DFT results

orthorhombic Na2SeO4 (Fddd); r2SCAN+rVV10; magnetic moment 0.0 μB per atom
Au3Tl3P2 (R-3m); r2SCAN+rVV10; magnetic moment 0.0 μB per atom
PbSb2O6-type SrSb2O6 (P-31m); DFT-HSE06; magnetic moment 0.0 μB per atom
orthorhombic LuHf2Ru3Si3 (Amm2); r2SCAN+rVV10; magnetic moment 0.0 μB per atom
hexagonal BeTi2N3 (P63mc); r2SCAN+rVV10; magnetic moment 0.0 μB per atom
hexagonal Na2MgSn (P63/mmc); r2SCAN+rVV10; magnetic moment 0.0 μB per atom
hexagonal LaAgCd (P-6m2); DFT-r2SCAN; magnetic moment 0.0 μB per atom
tetragonal Na2TlInTe4 (I-42m); r2SCAN+rVV10; magnetic moment 0.0 μB per atom